{"compound": "AgAuF3", "space_group": "Pmmn, No. 59", "method": "DFT (r2SCAN)", "remark": "has imaginary modes; may be too low, without LO-TO splitting", "highest phonon frequency [cm-1]": 560}
{"compound": "BaNiO6Te", "space_group": "P312, No. 149", "method": "r²SCAN and r²SCAN+U", "remark": "signs depend on the cell's orientation", "electrons' part of the Pockels coefficient (r41) [pm/V]": 0.00, "electrons' part of the Pockels coefficient (r22) [pm/V]": -1.76}
{"compound": "K2MoO4", "space_group": "C2/m, No. 12", "system": "free holes", "method": "r²SCAN+SOC", "Seebeck coefficient at 300 K (doping 1e+18 per cm³) [μV/K]": 649, "Seebeck coefficient at 300 K (doping 1e+19 per cm³) [μV/K]": 451, "Seebeck coefficient at 300 K (doping 1e+20 per cm³) [μV/K]": 257, "Seebeck coefficient at 300 K (doping 1e+21 per cm³) [μV/K]": 91}
{"compound": "perovskite CrLuO3", "system": "at 600 K", "method": "r²SCAN+U", "lattice thermal conductivity (a) [W/(m K)]": 4.0, "lattice thermal conductivity (b) [W/(m K)]": 3.6, "lattice thermal conductivity (c) [W/(m K)]": 3.8}